DFT results

Task: estimate the PBE+D3(BJ) result for orthorhombic lithium aluminum disulfide (LiAlS2) [Pmmm, orthorhombic].
Answer: mean electron mass 0.52 electron masses

Q: What does GGA-PBE give for In2Ga3AlN6 [P3m1] (+1.6% biaxial strain in the (11-20) plane, other dimensions held)?
A: The mean electron mass is 0.08 electron masses.

Q: What does GLLB-SC give for cubic muriate of potash (KCl) [Fm-3m, cubic] (at 3 GPa)?
A: The mean electron mass is 0.48 electron masses.
Experimentally, KCl (Fm-3m) at ambient pressure has an electron mass of 0.922 m_e (polaron mass, cyclotron resonance).

Task: estimate the r2SCAN meta-GGA result for a two-dimensional crystal of HfTi3Se6S2 (with the lattice vectors of HfSn3Se6S2).
Answer: mean electron mass 0.41 electron masses

Q: What does revTPSS give for monoclinic HfPtS4 [P2/m, monoclinic]?
A: The mean electron mass is 0.43 electron masses.

Q: What does GGA-PBEsol give for orthorhombic FeAs2S4 [Pnma, orthorhombic] (at 3 GPa) (remark: doubtful)?
A: The mean electron mass is 0.38 electron masses.

Task: estimate the GGA-PBE result for monoclinic GaAlS3 [C2/m, monoclinic].
Answer: mean electron mass 0.17 electron masses

Task: estimate the r2SCAN meta-GGA result for smithsonite (zinc(II) carbonate) [R-3c, rhombohedral] ((0001) plane strained biaxially by +0.8%).
Answer: mean electron mass 0.67 electron masses

Q: What does r2SCAN meta-GGA give for Al3NPAs [Imm2]?
A: The mean electron mass is 0.22 electron masses.

Task: estimate the GLLB-SC result for trigonal rubidium hexafluorostannate(IV) (Rb2SnF6) [P-3, trigonal].
Answer: mean electron mass 0.90 electron masses

Task: estimate the r2SCAN meta-GGA result for monoclinic titanium orthosilicate (TiSiO4) [C2, monoclinic].
Answer: mean electron mass 2.52 electron masses

Q: What does DFT-LDA give for orthorhombic Ga6AlSb7 [Imm2, orthorhombic] (at 3 GPa)?
A: The mean electron mass is 0.12 electron masses.

Task: estimate the DFT-LDA result for InScS3 [P63/mmc].
Answer: mean electron mass 1.03 electron masses

Task: estimate the GGA-PBEsol result for YAlO3 [R32].
Answer: mean electron mass 0.48 electron masses

Task: estimate the r2SCAN meta-GGA result for monoclinic Zr2Si2SO7 [Cm, monoclinic] (remark: doubtful).
Answer: mean electron mass 1.82 electron masses

Q: What does optB86b-vdW give for orthorhombic SbTaO4 [Cmmm, orthorhombic]?
A: The mean electron mass is 0.46 electron masses.

Task: estimate the GGA-PBEsol result for monoclinic SnGe4C [P21, monoclinic].
Answer: mean electron mass 0.07 electron masses

Q: What does mBJ give for Ti5SiN8 [F-43m] (+1% biaxial strain in the (001) plane)?
A: The mean electron mass is 0.42 electron masses.

Q: What does DFT-LDA give for baddeleyite-type TiO2 [P21/c] (at 16 GPa)?
A: The mean electron mass is 1.40 electron masses.
Experimentally, TiO2 (anatase, I41/amd) at ambient pressure has an electron mass of 1 m_e (single crystal).

Q: What does GGA-PBEsol give for In2ClBr [R-3m] (remark: doubtful)?
A: The mean electron mass is 0.23 electron masses.

Task: estimate the r2SCAN meta-GGA result for a sheet of Hf3ZrSe8.
Answer: mean electron mass 0.36 electron masses

Q: What does PW91 give for HfSiC2 [P3m1]?
A: The mean electron mass is 0.61 electron masses.

Task: estimate the WC result for rhombohedral strontium titanium oxide (SrTiO3) [R3m, rhombohedral].
Answer: mean electron mass 0.80 electron masses
In the lab, SrTiO3 (phase not stated) shows an electron mass of 5 m_e (1.4e+20 carriers per cm³, 0.3 to 4 K, density-of-states, all ellipsoids, n-type, electronic heat capacity).

Task: estimate the RPBE result for NaSbF6 [Fm-3m] (+1.6% uniaxial strain along [110]).
Answer: mean electron mass 0.96 electron masses

Task: estimate the PBE+D3 result for Ga2Al3AsSb4 [Imm2].
Answer: mean electron mass 0.15 electron masses

Q: What does GGA-PBEsol give for orthorhombic HfSn2SiO8 [Cmm2, orthorhombic]?
A: The mean electron mass is 0.31 electron masses.

Q: What does GGA-PBEsol give for cubic germanium(IV) nitride (Ge3N4) [I-43d, cubic] ((111) plane strained biaxially by +0.75%)?
A: The mean electron mass is 0.21 electron masses.

Q: What does r2SCAN meta-GGA give for cubic SnTiO3 [Pm-3m, cubic] (with the lattice vectors of PbTiO3) (remark: doubtful)?
A: The mean electron mass is 0.70 electron masses.

Q: What does GGA-PBEsol give for cubic ordered AlAs0.25P0.75 [P-43m, cubic]?
A: The mean electron mass is 0.29 electron masses.

Q: What does GLLB-SC give for monoclinic Pb3HgS2Se2 [Cm, monoclinic]?
A: The mean electron mass is 0.34 electron masses.

Q: What does GGA-PBEsol give for trigonal Al3As2Sb [P3m1, trigonal] (remark: doubtful)?
A: The mean electron mass is 0.10 electron masses.

Q: What does r2SCAN meta-GGA give for orthorhombic Y2Sc3Al2InN8 [Pmm2, orthorhombic] (under +5.4% shear between [100] and [010])?
A: The mean electron mass is 0.35 electron masses.